| Compound | Case | Method | Remark | Result |
|---|---|---|---|---|
| Ga on Si's site near the interface of amorphous SiO₂ on amorphous InGaZnO₄ (model 2) | 2.8 Å deep in the a-SiO₂ layer measured from interface 1, bonded to 4 O | TASK | one site in one model; one charge is only metastable; involves a charge at which the stack's own anions bond to each other; the same calculation in HSE06 missed its lab check | transition level above valence band of amorphous InGaZnO4 (+1/0) -0.46 eV; transition level above valence band of amorphous InGaZnO4 (+1/-1) -0.41 eV |
| C substituting for O, with H added, near the a-Al₂O₃/a-InGaZnO₄ interface | at a depth of 6.3 Å in amorphous InGaZnO₄ from interface 2 | DFT (r2SCAN) | one site in one model; a metastable level in HSE06; the glass itself may hold the carrier; includes a wider rearrangement of the stack; its depth differs with its charge; the same calculation in HSE06 missed its lab check | transition level above valence band of amorphous InGaZnO4 (+3/+2) 0.92 eV; transition level above valence band of amorphous InGaZnO4 (+2/+1) 1.06 eV |
| C on O's site near the interface of amorphous HfO2 on amorphous InGaZnO4 | 0.9 Å into the amorphous InGaZnO4 from interface 1 | HISS | one site in one model; a metastable level in HSE06; the glass itself may hold the carrier; the same calculation in HSE06 missed its lab check | transition level above valence band of amorphous InGaZnO4 (-1/-2) 3.41 eV |